{"compound": "Cu₃Pd₄Pt", "space_group": "Pmma, no. 51", "system": "neutral V_Cu center (site 1 of 3), calculated in a cell of 32 atoms", "method": "LDA", "density of states N(E) averaged over approximately E_F ± 0.4 eV [states/eV per atom]": 0.992}
{"compound": "Si (silicon)", "space_group": "P2₁/m, no. 11", "system": "neutral V_Si center (site 1 of 9), 36 atoms per supercell, pure elements as reference", "method": "PBEsol", "remark": "doubtful: the cell, or its vacuum, may be too small for this result", "E_form [eV]": 2.13}
{"compound": "Ta5W4Cu", "space_group": "P4/mmm", "method": "r2SCAN", "density of states N(E) averaged over approximately E_F ± 0.2 eV [states/eV per atom]": 0.800}
{"compound": "Hf₃S₅Te", "space_group": "P31m, no. 157", "system": "ultrathin sheet, thickness 1 layer", "method": "HSE06+D3", "ionisation energy [eV]": 6.39}
{"compound": "SbSiTe₃", "space_group": "R3̄, no. 148", "system": "ultrathin sheet, 4 layers thick", "method": "rVV10", "cleavage energy [J m⁻²]": 0.40}
{"compound": "Ce₂Ni₂Sn", "space_group": "Immm, no. 71", "method": "LDA", "density of states N(E) averaged over approximately E_F ± 0.2 eV [states/eV per atom]": 2.323, "spin polarization near the Fermi level [%]": 11.68, "largest on-site spin moment [Bohr magnetons]": 0.114}
{"compound": "AgCa₂Ga₃Pt₄", "space_group": "P4̄m2, no. 115", "system": "Zn_Ga center (5-fold site), site fraction 1/12", "method": "PBEsol", "density of states N(E) averaged over approximately E_F ± 0.4 eV [states/eV per atom]": 0.362}
{"compound": "γ-trititanium pentoxide", "method": "PBEsol+DMFT", "max. long-lived d moment (PM state) [Bohr magnetons]": 0.428, "max. d-shell μ_inst [Bohr magnetons]": 1.338}
{"compound": "MoTi₄", "space_group": "I4/m, no. 87", "system": "(1 0 0)-oriented surface, 3.6 Å thick layer", "method": "HSE06", "electron work function [eV]": 3.57}
{"compound": "Mg3Rh2PdIn3", "space_group": "P-62m", "system": "neutral Pd-on-In antisite, 27-atom cell", "method": "PBEsol", "density of states N(E) averaged over approximately E_F ± 0.4 eV [states/eV per atom]": 0.467}
{"compound": "TiCu4", "space_group": "Pnma", "system": "(100) surface, 8.9 Å film", "method": "LDA", "computed electronic band gap [eV]": 0.00}
{"compound": "LuVO3", "space_group": "Pnma", "method": "OFR2", "remark": "doubtful: it includes the strain energy of another functional's geometry", "heat of formation [eV per atom]": -3.07}
{"compound": "Cu₂GaZr", "space_group": "P6₃/mmc, no. 194", "system": "(101̄0)-oriented surface, 10.8 Å thick layer", "method": "LDA", "computed electronic band gap [eV]": 0.00}
{"compound": "TiV₄W", "space_group": "F4̄3m, no. 216", "method": "r2SCAN", "lattice parameter a [Å]": 7.007}
{"compound": "Nb2Se", "system": "(100) film, about 14 Å thick, with Ta for the outermost Nb", "method": "r2SCAN", "electron work function [eV]": 3.98}
{"compound": "PdAg8", "space_group": "I4/mmm", "system": "neutral Ag vacancy (next to 10 Ag and 2 Pd), 27-atom cell, Pd-rich", "method": "PBEsol", "E_form [eV]": 1.15}
{"compound": "CuTiZr", "space_group": "I4mm, no. 107", "system": "(1 1 0)-oriented surface, 8.6 Å thick layer", "method": "HSE06", "electron work function [eV]": 3.88}
{"compound": "MgN₆Ti₅", "space_group": "C2/m, no. 12", "system": "Bi_Ti center (site 1 of 3), site fraction 1/15", "method": "r2SCAN", "lattice parameter a [Å]": 5.277, "lattice parameter b [Å]": 9.128, "unit cell dimension c [Å]": 5.267, "average distance from the impurity site to the 6 nearest atoms [Å]": 2.292, "per-atom volume change ΔV/V_0 [%]": 4.676}
{"compound": "MgSn₂", "space_group": "C2/m, no. 12", "method": "r2SCAN", "computed electronic band gap [eV]": 0.00}
{"compound": "C₃Si₂Ti", "space_group": "P3m1, no. 156", "method": "PBEsol", "hole effective mass (harmonic mean over directions) [m_e]": 0.744, "VRH shear modulus G [GPa]": 80.42, "Young's modulus (Voigt–Reuss–Hill average) [GPa]": 212.7, "C11 [GPa]": 390.3, "C12 [GPa]": 114.0}
{"compound": "ordered Bi₂Se₀.₅Te₂.₅", "space_group": "P2/m, no. 10", "method": "B3LYP", "remark": "doubtful", "extinction coefficient at 589 nm": 1.428}
{"compound": "Cu₃Ni₆SbSn₂", "space_group": "P3̄m1, no. 164", "method": "LDA", "density of states N(E) averaged over approximately E_F ± 0.4 eV [states/eV per atom]": 0.545}
{"compound": "Ga₂Se₂Te", "space_group": "Cc, no. 9", "system": "neutral V_Te center, 40 atoms per supercell, pure elements as reference", "method": "HSE06", "remark": "doubtful: it includes the strain energy of another functional's geometry", "E_form [eV]": 2.36}
{"compound": "IrNi3Si4", "space_group": "R3", "system": "Mn substituting for Ni, 1 in 12", "method": "HSE06", "remark": "doubtful: it includes the strain energy of another functional's geometry", "ΔE_sub [eV]": 1.16}